Computed values

With r2SCAN-L, we obtain for MnAl2 (space group P4/mmm, no. 123) a volume of 15.9 Å³ per atom.